RaCuTe<sub>2</sub>O<sub>7</sub> [Ama2] by r2SCAN+U => ΔE<sub>f</sub> -1.6 eV atom⁻¹
copper manganese telluride CuMn<sub>2</sub>Te<sub>4</sub> [Fd-3m] by r2SCAN+rVV10 => ΔE<sub>f</sub> -0.4 eV atom⁻¹
C<sub>11</sub>H<sub>12</sub>NO<sub>5</sub>P [P2<sub>1</sub>] by r2SCAN+rVV10 => ΔE<sub>f</sub> -0.4 eV atom⁻¹
RbHoMgBr6 [P-31c] by r2SCAN+rVV10 => ΔE<sub>f</sub> -2.0 eV atom⁻¹